Simulation summary

Q: What does PBE0-D3(BJ) give for gaseous [MnI2]2 (remark: a ground state's spin is unsure)?
A: The energy of the undecet relative to the singlet is 8.7 kJ/mol.